Relaxed structures from a DFT study of Re on Ta's site at the 1/2⟨111⟩ edge dislocation in Ta (Im-3m)

They can include metastable forms and reference structures, such as a clean host or a free molecule. Learned potentials proposed many of the starting structures, and made any amorphous part.

The defect in the dipole's cell (ReTa413), relaxed in PBEsol with the first 232 atoms held:
414
Lattice="32.7401 0 0 0.522 27.8847 -2.6796 0 0 8.0389" pbc="T T T"
Ta 17.391 17.65 -1.373
Ta 11.855 17.828 -1.352
Ta 14.636 17.769 -1.359
Ta 14.77 22.425 -1.352
Ta 9.01 22.459 -1.354
Ta 11.891 22.471 -1.352
Ta 6.016 26.922 -1.368
Ta 8.977 27.024 -1.365
Ta 6.289 17.736 -1.341
Ta 9.064 17.816 -1.35
Ta 11.919 27.045 -1.347
Ta 14.866 26.98 -1.337
Ta 6.184 5.792 -0.051
Ta 9.29 5.956 -0.074
Ta 5.526 10.532 -0.064
Ta 8.22 10.731 -0.057
Ta 18.372 1.148 -0.014
Ta 6.456 1.334 -0.024
Ta 15.372 1.312 -0.002
Ta 9.433 1.44 -0.022
Ta 12.394 1.43 0
Ta 24.4 5.441 -0.013
Ta 30.16 5.448 -0.01
Ta 0.31 5.53 -0.017
Ta 21.514 5.519 -0.007
Ta 3.221 5.647 -0.031
Ta 18.609 5.633 0.006
Ta 15.654 5.775 0.022
Ta 24.496 10.09 -0.008
Ta 27.282 10.057 -0.012
Ta 30.071 10.093 -0.016
Ta 21.73 10.191 0.004
Ta 32.836 10.195 -0.029
Ta 2.827 10.346 -0.049
Ta 18.999 10.337 0.022
Ta 16.301 10.52 0.037
Ta 13.612 10.721 0.035
Ta 10.917 10.816 -0.008
Ta 5.425 15.317 -0.012
Ta 16.416 15.313 -0.011
Ta 8.166 15.443 -0.017
Ta 13.68 15.44 -0.005
Ta 10.923 15.487 -0.01
Ta 8.097 20.133 -0.005
Ta 13.757 20.134 -0.019
Ta 16.574 20.053 -0.031
Ta 10.927 20.164 -0.012
Ta 16.786 24.638 0.001
Ta 8.014 24.724 -0.022
Ta 13.852 24.733 -0.004
Ta 10.933 24.766 -0.014
Ta 12.561 5.95 0.053
Ta 7.46 8.271 1.176
Ta 10.058 8.4 1.231
Ta 20.44 3.291 1.316
Ta 2.375 3.358 1.334
Ta 17.459 3.445 1.331
Ta 5.379 3.523 1.317
Ta 14.437 3.62 1.349
Ta 8.407 3.675 1.308
Ta 11.422 3.705 1.332
Ta 26.337 7.727 1.329
Ta 29.168 7.74 1.324
Ta 23.509 7.775 1.338
Ta 31.992 7.807 1.313
Ta 2.052 7.918 1.29
Ta 4.8 8.064 1.252
Ta 20.884 12.626 1.33
Ta 1.853 12.686 1.319
Ta 18.179 12.797 1.345
Ta 4.556 12.866 1.307
Ta 7.261 13.045 1.297
Ta 10 13.134 1.318
Ta 15.557 17.735 1.316
Ta 7.211 17.77 1.335
Ta 9.994 17.827 1.328
Ta 12.784 17.816 1.326
Ta 7.087 22.419 1.327
Ta 15.732 22.398 1.326
Ta 9.971 22.469 1.326
Ta 12.85 22.462 1.329
Ta 15.854 26.941 1.343
Ta 7.006 26.964 1.311
Ta 9.959 27.041 1.319
Ta 12.899 27.032 1.338
Ta 20.7 7.869 1.353
Ta 17.931 8 1.388
Ta 15.235 8.176 1.435
Ta 15.479 12.982 1.357
Ta 12.756 13.113 1.352
Ta 12.629 8.385 1.503
Ta 4.202 5.692 2.644
Ta 7.202 5.856 2.614
Ta 10.363 5.958 2.646
Ta 1.011 10.242 2.645
Ta 3.728 10.404 2.624
Ta 6.424 10.602 2.617
Ta 9.121 10.777 2.63
Ta 4.454 1.229 2.664
Ta 16.371 1.258 2.674
Ta 7.45 1.376 2.654
Ta 13.385 1.398 2.68
Ta 10.42 1.453 2.664
Ta 25.359 5.426 2.667
Ta 22.477 5.488 2.669
Ta 31.122 5.47 2.668
Ta 1.277 5.566 2.659
Ta 19.581 5.592 2.681
Ta 16.645 5.724 2.694
Ta 13.601 5.907 2.734
Ta 25.423 10.071 2.669
Ta 28.213 10.061 2.667
Ta 30.996 10.12 2.661
Ta 22.649 10.151 2.679
Ta 19.905 10.285 2.695
Ta 17.199 10.456 2.713
Ta 14.51 10.66 2.716
Ta 11.815 10.803 2.696
Ta 17.322 15.259 2.665
Ta 6.336 15.366 2.664
Ta 14.595 15.405 2.675
Ta 9.084 15.467 2.664
Ta 11.843 15.481 2.672
Ta 9.04 20.15 2.671
Ta 14.699 20.112 2.657
Ta 11.871 20.161 2.666
Ta 8.988 24.746 2.66
Ta 14.828 24.707 2.678
Ta 11.906 24.763 2.67
Ta 8.321 8.349 3.827
Ta 5.696 8.124 3.917
Ta 3.371 3.411 4.008
Ta 18.457 3.39 4.005
Ta 6.389 3.582 3.99
Ta 15.448 3.561 4.022
Ta 9.412 3.696 3.997
Ta 12.428 3.689 4.02
Ta 27.281 7.724 4.008
Ta 0.189 7.84 3.988
Ta 21.633 7.833 4.026
Ta 24.45 7.754 4.015
Ta 30.111 7.757 4.001
Ta 2.975 7.963 3.957
Ta 10.906 8.393 4.021
Ta 2.755 12.745 3.994
Ta 19.079 12.739 4.021
Ta 5.456 12.93 3.983
Ta 16.379 12.921 4.033
Ta 8.17 13.087 3.979
Ta 10.92 13.139 4.009
Ta 13.668 13.081 4.038
Ta 16.476 17.695 3.991
Ta 8.136 17.797 4.011
Ta 10.925 17.831 4.008
Ta 13.711 17.797 4.004
Ta 8.049 22.442 4.005
Ta 13.809 22.446 4.009
Ta 10.931 22.473 4.006
Ta 16.845 26.896 4.022
Ta 7.993 26.998 3.992
Ta 10.939 27.048 4.005
Ta 13.882 27.01 4.021
Ta 18.849 7.953 4.055
Ta 16.126 8.109 4.093
Ta 13.497 8.335 4.184
Ta 17.372 1.202 5.349
Ta 5.456 1.284 5.339
Ta 8.444 1.413 5.335
Ta 29.198 5.43 5.35
Ta 23.439 5.462 5.347
Ta 32.085 5.498 5.346
Ta 2.246 5.605 5.333
Ta 5.189 5.74 5.317
Ta 8.249 5.922 5.276
Ta 26.352 10.06 5.348
Ta 29.143 10.073 5.346
Ta 31.918 10.155 5.336
Ta 1.921 10.292 5.318
Ta 4.627 10.466 5.299
Ta 7.32 10.672 5.3
Ta 10.018 10.806 5.327
Ta 18.225 15.203 5.339
Ta 7.25 15.409 5.342
Ta 10.004 15.482 5.346
Ta 12.814 20.15 5.343
Ta 15.638 20.085 5.333
Ta 9.983 20.16 5.349
Ta 7.038 24.697 5.336
Ta 9.961 24.76 5.342
Ta 11.407 1.449 5.353
Ta 14.378 1.357 5.36
Ta 20.549 5.554 5.356
Ta 17.63 5.677 5.368
Ta 14.644 5.837 5.394
Ta 11.507 5.959 5.377
Ta 23.571 10.117 5.355
Ta 20.815 10.236 5.369
Ta 18.097 10.394 5.388
Ta 15.404 10.589 5.397
Ta 12.712 10.77 5.39
Ta 4.518 15.263 5.351
Ta 15.508 15.362 5.352
Ta 12.762 15.465 5.354
Ta 7.156 20.11 5.358
Ta 15.805 24.675 5.359
Ta 12.879 24.753 5.352
Ta 9.189 8.391 6.52
Ta 3.892 8.011 6.624
Ta 6.586 8.191 6.572
Ta 1.382 3.31 6.697
Ta 19.451 3.338 6.679
Ta 4.373 3.466 6.682
Ta 16.456 3.501 6.696
Ta 7.401 3.637 6.664
Ta 10.419 3.708 6.684
Ta 13.432 3.663 6.708
Ta 25.393 7.737 6.691
Ta 28.225 7.728 6.686
Ta 22.569 7.802 6.701
Ta 31.052 7.78 6.677
Ta 1.123 7.877 6.66
Ta 19.771 7.909 6.722
Ta 19.98 12.682 6.695
Ta 3.656 12.804 6.67
Ta 17.279 12.858 6.708
Ta 6.357 12.991 6.659
Ta 14.575 13.037 6.719
Ta 9.083 13.117 6.666
Ta 11.839 13.132 6.7
Ta 17.023 8.051 6.76
Ta 14.357 8.252 6.83
Ta 11.758 8.401 6.805
Ta 25.489 17.114 -1.395
Ta 22.797 17.284 -1.403
Ta 20.104 17.486 -1.395
Ta 23.616 22.027 -1.402
Ta 20.596 22.206 -1.372
Ta 17.664 22.334 -1.36
Ta 26.808 26.439 -1.353
Ta 23.839 26.522 -1.368
Ta 20.844 26.678 -1.356
Ta 3.022 26.768 -1.354
Ta 28.18 17.126 -1.332
Ta 30.877 17.226 -1.303
Ta 0.834 17.425 -1.299
Ta 3.544 17.598 -1.32
Ta 26.777 21.969 -1.331
Ta 29.958 21.972 -1.3
Ta 33.012 22.147 -1.317
Ta 3.218 22.282 -1.336
Ta 6.122 22.391 -1.35
Ta 29.766 26.47 -1.331
Ta 32.755 26.605 -1.339
Ta 17.845 26.843 -1.342
Ta 24.687 19.527 -0.196
Ta 22.069 19.766 -0.109
Ta 19.356 19.933 -0.062
Ta 27.27 0.838 -0.008
Ta 24.328 0.875 -0.026
Ta 30.218 0.896 0.006
Ta 0.45 1.014 0.003
Ta 21.368 0.984 -0.028
Ta 3.452 1.174 -0.011
Ta 27.278 5.414 -0.011
Ta 24.543 14.805 -0.04
Ta 27.289 14.769 -0.012
Ta 30.03 14.818 0.015
Ta 21.826 14.958 -0.04
Ta 32.744 14.962 0.016
Ta 2.708 15.147 0.002
Ta 19.125 15.144 -0.025
Ta 27.28 19.567 0.013
Ta 2.487 19.927 0.04
Ta 5.277 20.05 0.009
Ta 28.793 24.145 0.036
Ta 25.78 24.21 -0.022
Ta 22.777 24.312 -0.031
Ta 31.822 24.299 0.016
Ta 2.097 24.474 -0.008
Ta 19.765 24.49 -0.013
Ta 5.074 24.623 -0.023
Ta 32.503 19.766 0.088
Ta 29.874 19.557 0.155
Ta 26.303 3.122 1.327
Ta 29.221 3.143 1.336
Ta 23.383 3.177 1.318
Ta 32.152 3.226 1.341
Ta 26.367 12.413 1.324
Ta 29.121 12.43 1.331
Ta 23.614 12.479 1.32
Ta 31.867 12.527 1.332
Ta 26.387 17.108 1.299
Ta 23.694 17.212 1.28
Ta 21.002 17.424 1.279
Ta 18.298 17.6 1.3
Ta 24.711 21.954 1.251
Ta 21.588 22.155 1.297
Ta 4.189 22.323 1.338
Ta 18.635 22.295 1.314
Ta 27.793 26.43 1.337
Ta 24.833 26.476 1.318
Ta 30.762 26.512 1.341
Ta 21.848 26.617 1.319
Ta 1.019 26.661 1.334
Ta 4.021 26.822 1.32
Ta 18.845 26.788 1.333
Ta 29.075 17.146 1.365
Ta 31.773 17.289 1.377
Ta 1.734 17.486 1.375
Ta 4.454 17.649 1.351
Re 27.887 22.007 1.352
Ta 30.946 22.026 1.395
Ta 1.254 22.195 1.355
Ta 25.56 19.492 2.519
Ta 22.96 19.697 2.54
Ta 25.457 14.782 2.646
Ta 22.729 14.896 2.635
Ta 20.026 15.085 2.649
Ta 20.272 19.885 2.604
Ta 17.507 20.018 2.641
Ta 26.834 24.124 2.643
Ta 23.795 24.247 2.639
Ta 25.312 0.85 2.66
Ta 28.252 0.844 2.676
Ta 22.355 0.942 2.651
Ta 31.205 0.925 2.685
Ta 1.45 1.066 2.678
Ta 19.372 1.091 2.66
Ta 28.238 5.419 2.67
Ta 28.206 14.776 2.678
Ta 30.939 14.854 2.697
Ta 0.906 15.024 2.691
Ta 3.612 15.205 2.676
Ta 28.137 19.569 2.739
Ta 3.413 19.97 2.706
Ta 6.215 20.083 2.683
Ta 29.841 24.241 2.7
Ta 20.767 24.431 2.659
Ta 32.839 24.368 2.685
Ta 3.093 24.53 2.665
Ta 17.776 24.593 2.679
Ta 6.056 24.662 2.656
Ta 30.753 19.603 2.824
Ta 0.667 19.824 2.75
Ta 24.357 3.149 4
Ta 27.275 3.119 4.01
Ta 21.424 3.246 3.995
Ta 30.195 3.163 4.018
Ta 0.395 3.265 4.02
Ta 24.53 12.447 4
Ta 27.285 12.409 4.006
Ta 30.038 12.453 4.012
Ta 21.792 12.571 4.005
Ta 32.778 12.575 4.008
Ta 27.285 17.116 4.002
Ta 24.592 17.155 3.96
Ta 21.9 17.357 3.956
Ta 2.639 17.543 4.047
Ta 19.204 17.546 3.971
Ta 5.369 17.695 4.024
Ta 25.683 21.931 3.964
Ta 28.921 21.98 4.017
Ta 22.582 22.097 3.968
Ta 32.009 22.092 4.046
Ta 2.242 22.241 4.026
Ta 19.613 22.251 3.989
Ta 5.157 22.358 4.013
Ta 16.698 22.368 4.003
Ta 25.824 26.44 3.993
Ta 28.778 26.453 4.023
Ta 22.848 26.564 3.993
Ta 31.759 26.562 4.025
Ta 2.022 26.716 4.009
Ta 19.844 26.732 4.008
Ta 5.021 26.874 3.996
Ta 29.978 17.171 4.053
Ta 32.673 17.359 4.062
Ta 23.826 19.614 5.18
Ta 26.29 0.836 5.348
Ta 23.345 0.899 5.333
Ta 20.372 1.035 5.335
Ta 26.318 5.416 5.348
Ta 23.633 14.843 5.315
Ta 26.373 14.769 5.336
Ta 20.926 15.022 5.324
Ta 26.427 19.515 5.269
Ta 21.175 19.831 5.269
Ta 18.434 19.978 5.309
Ta 24.793 24.215 5.328
Ta 21.775 24.374 5.334
Ta 4.085 24.577 5.34
Ta 29.232 0.864 5.362
Ta 32.198 0.971 5.365
Ta 2.452 1.122 5.353
Ta 29.119 14.791 5.367
Ta 31.843 14.902 5.378
Ta 1.806 15.088 5.366
Ta 1.571 19.879 5.414
Ta 4.342 20.012 5.376
Ta 27.807 24.185 5.357
Ta 30.82 24.257 5.378
Ta 1.096 24.423 5.359
Ta 18.77 24.543 5.353
Ta 28.997 19.538 5.491
Ta 31.615 19.696 5.474
Ta 25.33 3.133 6.682
Ta 28.248 3.127 6.693
Ta 22.405 3.208 6.675
Ta 31.172 3.193 6.699
Ta 25.448 12.425 6.681
Ta 28.204 12.416 6.688
Ta 22.701 12.521 6.682
Ta 30.954 12.485 6.692
Ta 0.945 12.63 6.683

The defect in the dipole's cell (ReTa413), relaxed in PBEsol with the first 232 atoms held:
414
Lattice="32.7401 0 0 0.522 27.8847 -2.6796 0 0 8.0389" pbc="T T T"
Ta 25.494 17.116 -1.394
Ta 26.711 21.93 -1.378
Ta 26.803 26.438 -1.357
Ta 23.833 26.528 -1.364
Ta 3.021 26.77 -1.357
Ta 28.187 17.083 -1.33
Ta 30.885 17.22 -1.304
Ta 0.838 17.426 -1.303
Ta 29.965 21.97 -1.281
Ta 33.022 22.151 -1.322
Ta 29.767 26.477 -1.339
Ta 32.755 26.607 -1.344
Ta 24.707 19.549 -0.19
Ta 6.184 5.792 -0.051
Ta 9.29 5.956 -0.074
Ta 5.526 10.532 -0.064
Ta 27.271 0.84 -0.009
Ta 24.329 0.877 -0.025
Ta 30.217 0.892 0.003
Ta 0.45 1.016 0.001
Ta 21.366 0.99 -0.026
Ta 3.452 1.175 -0.011
Ta 24.4 5.441 -0.013
Ta 27.278 5.415 -0.011
Ta 30.16 5.448 -0.01
Ta 0.31 5.53 -0.017
Ta 21.514 5.519 -0.007
Ta 3.221 5.647 -0.031
Ta 18.609 5.633 0.006
Ta 15.654 5.775 0.022
Ta 24.496 10.09 -0.008
Ta 27.282 10.057 -0.012
Ta 30.071 10.093 -0.016
Ta 21.73 10.191 0.004
Ta 32.836 10.195 -0.029
Ta 2.827 10.346 -0.049
Ta 18.999 10.337 0.022
Ta 27.287 14.749 -0.013
Ta 24.538 14.805 -0.042
Ta 30.036 14.803 0.017
Ta 32.749 14.962 0.012
Ta 27.296 19.495 -0.019
Ta 25.784 24.198 -0.024
Ta 28.8 24.193 -0.001
Ta 31.823 24.31 0.005
Ta 2.1 24.481 -0.013
Ta 12.561 5.95 0.053
Ta 32.509 19.768 0.077
Ta 29.882 19.544 0.167
Ta 7.46 8.271 1.176
Ta 10.058 8.4 1.231
Ta 26.304 3.124 1.326
Ta 29.222 3.143 1.336
Ta 23.382 3.18 1.318
Ta 32.152 3.226 1.341
Ta 20.44 3.291 1.316
Ta 2.375 3.358 1.334
Ta 17.459 3.445 1.331
Ta 5.379 3.523 1.317
Ta 14.437 3.62 1.349
Ta 8.407 3.675 1.308
Ta 11.422 3.705 1.332
Ta 26.337 7.727 1.329
Ta 29.168 7.74 1.324
Ta 23.509 7.775 1.338
Ta 31.992 7.807 1.313
Ta 2.052 7.918 1.29
Ta 4.8 8.064 1.252
Ta 26.363 12.407 1.323
Ta 29.122 12.422 1.332
Ta 23.611 12.481 1.321
Ta 31.87 12.525 1.331
Ta 1.853 12.686 1.319
Ta 26.391 17.084 1.301
Ta 24.613 21.978 1.26
Ta 27.791 26.436 1.332
Ta 24.826 26.488 1.315
Ta 30.761 26.514 1.341
Ta 1.018 26.662 1.331
Ta 20.7 7.869 1.353
Ta 17.931 8 1.388
Ta 15.235 8.176 1.435
Ta 29.084 17.113 1.366
Ta 31.781 17.29 1.379
Ta 1.737 17.488 1.371
Ta 27.856 21.93 1.352
Ta 31.011 22.037 1.38
Ta 1.268 22.199 1.351
Ta 12.629 8.385 1.503
Ta 25.575 19.501 2.494
Ta 4.202 5.692 2.644
Ta 7.202 5.856 2.614
Ta 10.363 5.958 2.646
Ta 1.011 10.242 2.645
Ta 3.728 10.404 2.624
Ta 6.424 10.602 2.617
Ta 25.45 14.774 2.645
Ta 23.775 24.265 2.647
Ta 28.251 0.848 2.677
Ta 22.357 0.944 2.652
Ta 25.311 0.855 2.658
Ta 31.204 0.927 2.684
Ta 1.449 1.067 2.677
Ta 4.454 1.229 2.664
Ta 25.359 5.426 2.667
Ta 28.238 5.42 2.67
Ta 22.477 5.488 2.669
Ta 31.122 5.47 2.668
Ta 1.277 5.566 2.659
Ta 19.581 5.592 2.681
Ta 16.645 5.724 2.694
Ta 13.601 5.907 2.734
Ta 25.423 10.071 2.669
Ta 28.213 10.061 2.667
Ta 30.996 10.12 2.661
Ta 22.649 10.151 2.679
Ta 19.905 10.285 2.695
Ta 28.207 14.755 2.678
Ta 30.944 14.846 2.698
Ta 0.909 15.026 2.688
Ta 0.666 19.828 2.743
Ta 26.79 24.183 2.664
Ta 29.805 24.215 2.688
Ta 32.833 24.369 2.678
Ta 28.145 19.488 2.77
Ta 30.743 19.623 2.818
Ta 8.321 8.349 3.827
Ta 5.696 8.124 3.917
Ta 25.653 21.937 3.944
Ta 27.276 3.122 4.009
Ta 21.424 3.248 3.995
Ta 24.357 3.154 4
Ta 30.196 3.165 4.017
Ta 0.395 3.265 4.02
Ta 3.371 3.411 4.008
Ta 18.457 3.39 4.005
Ta 6.389 3.582 3.99
Ta 15.448 3.561 4.022
Ta 9.412 3.696 3.997
Ta 12.428 3.689 4.02
Ta 27.281 7.724 4.008
Ta 0.189 7.84 3.988
Ta 21.633 7.833 4.026
Ta 24.45 7.754 4.015
Ta 30.111 7.757 4.001
Ta 2.975 7.963 3.957
Ta 10.906 8.393 4.021
Ta 24.526 12.447 4
Ta 27.283 12.402 4.006
Ta 30.04 12.447 4.013
Ta 21.789 12.573 4.006
Ta 32.78 12.575 4.008
Ta 2.755 12.745 3.994
Ta 27.288 17.072 4.005
Ta 24.593 17.164 3.961
Ta 32.027 22.1 4.046
Ta 28.777 26.449 4.018
Ta 25.816 26.456 3.996
Ta 22.84 26.574 3.997
Ta 31.755 26.557 4.019
Ta 2.019 26.716 4.007
Ta 18.849 7.953 4.055
Ta 16.126 8.109 4.093
Ta 29.986 17.161 4.052
Ta 32.679 17.36 4.059
Ta 28.924 21.933 4.071
Ta 13.497 8.335 4.184
Ta 26.445 19.487 5.234
Ta 26.291 0.843 5.343
Ta 23.344 0.906 5.332
Ta 20.37 1.039 5.337
Ta 26.318 5.417 5.347
Ta 29.198 5.43 5.35
Ta 23.439 5.462 5.347
Ta 32.085 5.498 5.346
Ta 2.246 5.605 5.333
Ta 5.189 5.74 5.317
Ta 8.249 5.922 5.276
Ta 26.352 10.06 5.348
Ta 29.143 10.073 5.346
Ta 31.918 10.155 5.336
Ta 1.921 10.292 5.318
Ta 4.627 10.466 5.299
Ta 23.631 14.848 5.316
Ta 26.367 14.756 5.335
Ta 24.78 24.224 5.327
Ta 29.233 0.866 5.36
Ta 32.195 0.968 5.363
Ta 2.45 1.121 5.352
Ta 20.549 5.554 5.356
Ta 17.63 5.677 5.368
Ta 14.644 5.837 5.394
Ta 11.507 5.959 5.377
Ta 23.571 10.117 5.355
Ta 20.815 10.236 5.369
Ta 29.124 14.773 5.369
Ta 31.848 14.901 5.376
Ta 1.809 15.088 5.364
Ta 27.793 24.181 5.35
Ta 30.811 24.254 5.37
Ta 1.099 24.425 5.352
Ta 29.014 19.499 5.517
Ta 31.619 19.701 5.46
Ta 9.189 8.391 6.52
Ta 3.892 8.011 6.624
Ta 6.586 8.191 6.572
Ta 25.331 3.135 6.682
Ta 28.249 3.129 6.692
Ta 22.405 3.211 6.675
Ta 31.172 3.193 6.699
Ta 1.382 3.31 6.697
Ta 19.451 3.338 6.679
Ta 4.373 3.466 6.682
Ta 16.456 3.501 6.696
Ta 7.401 3.637 6.664
Ta 10.419 3.708 6.684
Ta 13.432 3.663 6.708
Ta 25.393 7.737 6.691
Ta 28.225 7.728 6.686
Ta 22.569 7.802 6.701
Ta 31.052 7.78 6.677
Ta 1.123 7.877 6.66
Ta 19.771 7.909 6.722
Ta 25.444 12.422 6.681
Ta 28.203 12.407 6.689
Ta 22.698 12.524 6.682
Ta 30.956 12.482 6.692
Ta 0.948 12.629 6.683
Ta 3.656 12.804 6.67
Ta 17.023 8.051 6.76
Ta 14.357 8.252 6.83
Ta 11.758 8.401 6.805
Ta 22.8 17.295 -1.402
Ta 20.105 17.492 -1.394
Ta 17.387 17.655 -1.38
Ta 11.876 17.877 -1.375
Ta 23.568 22.046 -1.4
Ta 20.576 22.208 -1.374
Ta 17.655 22.329 -1.364
Ta 11.911 22.415 -1.379
Ta 9.024 22.45 -1.353
Ta 20.838 26.682 -1.353
Ta 6.018 26.92 -1.368
Ta 8.98 27.019 -1.366
Ta 3.548 17.6 -1.321
Ta 6.294 17.74 -1.339
Ta 9.075 17.82 -1.348
Ta 14.646 17.757 -1.349
Ta 3.226 22.285 -1.337
Ta 6.131 22.388 -1.349
Ta 14.78 22.432 -1.342
Ta 17.841 26.846 -1.34
Ta 11.92 27.036 -1.347
Ta 14.865 26.973 -1.335
Ta 8.221 10.732 -0.057
Ta 22.077 19.776 -0.099
Ta 19.354 19.933 -0.065
Ta 13.736 20.132 -0.071
Ta 18.371 1.147 -0.014
Ta 6.457 1.333 -0.024
Ta 15.37 1.309 -0.001
Ta 9.435 1.438 -0.023
Ta 12.394 1.427 -0.001
Ta 16.3 10.521 0.037
Ta 13.612 10.724 0.035
Ta 10.918 10.819 -0.008
Ta 21.824 14.965 -0.038
Ta 2.712 15.147 0.001
Ta 19.126 15.146 -0.024
Ta 5.428 15.319 -0.012
Ta 16.415 15.316 -0.009
Ta 8.17 15.444 -0.018
Ta 13.678 15.448 -0.003
Ta 10.927 15.503 -0.013
Ta 2.493 19.927 0.039
Ta 5.285 20.05 0.011
Ta 8.107 20.131 -0.004
Ta 16.566 20.052 -0.041
Ta 10.922 20.163 0.017
Ta 22.762 24.322 -0.027
Ta 19.752 24.495 -0.007
Ta 5.079 24.623 -0.025
Ta 16.783 24.638 0.004
Ta 8.019 24.721 -0.024
Ta 10.942 24.749 -0.018
Ta 13.849 24.725 -0.003
Ta 20.882 12.627 1.331
Ta 18.177 12.8 1.345
Ta 4.557 12.867 1.307
Ta 7.264 13.047 1.298
Ta 10.001 13.136 1.316
Ta 23.694 17.225 1.28
Ta 21.003 17.431 1.281
Ta 18.294 17.604 1.298
Ta 15.553 17.741 1.316
Ta 7.218 17.773 1.338
Ta 10 17.832 1.33
Ta 12.785 17.828 1.327
Ta 21.561 22.16 1.302
Ta 4.197 22.323 1.337
Ta 18.618 22.292 1.314
Ta 7.097 22.417 1.33
Ta 12.85 22.448 1.329
Ta 15.723 22.393 1.326
Ta 9.979 22.464 1.327
Ta 21.838 26.625 1.323
Ta 4.024 26.823 1.318
Ta 18.836 26.789 1.335
Ta 15.852 26.939 1.348
Ta 7.01 26.961 1.311
Ta 9.96 27.038 1.316
Ta 12.899 27.025 1.338
Ta 15.477 12.985 1.359
Ta 12.756 13.122 1.352
Ta 4.459 17.651 1.352
Ta 9.122 10.778 2.63
Ta 22.726 14.903 2.638
Ta 22.968 19.709 2.559
Ta 20.269 19.885 2.605
Ta 17.497 20.015 2.644
Ta 14.703 20.11 2.63
Ta 19.371 1.093 2.662
Ta 16.369 1.257 2.674
Ta 7.451 1.375 2.654
Ta 13.384 1.396 2.68
Ta 10.421 1.45 2.664
Ta 17.198 10.457 2.713
Ta 14.509 10.662 2.716
Ta 11.815 10.806 2.696
Ta 20.024 15.09 2.65
Ta 3.614 15.206 2.677
Ta 17.318 15.261 2.667
Ta 6.336 15.366 2.665
Ta 14.591 15.422 2.678
Ta 9.084 15.469 2.663
Ta 11.844 15.49 2.672
Ta 3.417 19.972 2.706
Ta 6.219 20.083 2.689
Ta 9.049 20.149 2.684
Ta 11.893 20.159 2.72
Ta 20.749 24.438 2.666
Ta 3.098 24.532 2.662
Ta 17.765 24.592 2.682
Ta 6.059 24.664 2.654
Ta 8.99 24.745 2.657
Ta 14.819 24.691 2.682
Ta 11.91 24.754 2.668
Ta 19.077 12.742 4.021
Ta 5.456 12.931 3.983
Ta 16.377 12.924 4.034
Ta 8.171 13.087 3.979
Ta 10.921 13.146 4.008
Ta 13.667 13.091 4.037
Ta 21.902 17.365 3.958
Ta 2.64 17.546 4.045
Ta 19.202 17.553 3.972
Ta 5.373 17.696 4.026
Ta 16.464 17.7 3.99
Ta 8.14 17.8 4.019
Ta 10.915 17.82 3.999
Ta 13.691 17.847 4.029
Ta 22.555 22.109 3.973
Ta 2.251 22.243 4.027
Ta 19.593 22.249 3.989
Ta 5.163 22.36 4.014
Ta 8.054 22.439 4.011
Ta 13.786 22.392 4.036
Ta 16.68 22.359 4.003
Ta 10.92 22.482 3.998
Ta 19.837 26.734 4.011
Ta 5.021 26.875 3.994
Ta 16.842 26.892 4.024
Ta 7.994 26.999 3.992
Ta 10.941 27.041 4.004
Ta 13.881 27.002 4.021
Ta 23.844 19.631 5.202
Ta 17.372 1.202 5.35
Ta 5.457 1.284 5.338
Ta 8.446 1.412 5.334
Ta 7.321 10.672 5.3
Ta 10.02 10.809 5.326
Ta 20.925 15.028 5.325
Ta 18.222 15.207 5.339
Ta 7.254 15.412 5.343
Ta 10.008 15.487 5.347
Ta 21.178 19.835 5.272
Ta 18.42 19.976 5.311
Re 12.815 20.145 5.345
Ta 15.577 20.081 5.329
Ta 21.753 24.383 5.338
Ta 4.091 24.58 5.338
Ta 7.044 24.694 5.336
Ta 9.969 24.752 5.344
Ta 11.408 1.447 5.354
Ta 14.377 1.355 5.36
Ta 18.097 10.395 5.388
Ta 15.404 10.591 5.398
Ta 12.712 10.774 5.39
Ta 4.519 15.264 5.352
Ta 15.505 15.367 5.352
Ta 12.763 15.48 5.354
Ta 1.576 19.88 5.411
Ta 4.35 20.014 5.376
Ta 7.172 20.111 5.361
Ta 10.044 20.156 5.355
Ta 18.753 24.544 5.356
Ta 12.878 24.737 5.352
Ta 15.796 24.668 5.358
Ta 19.98 12.683 6.695
Ta 17.279 12.858 6.709
Ta 6.359 12.994 6.659
Ta 14.574 13.044 6.719
Ta 9.085 13.12 6.665
Ta 11.84 13.141 6.7
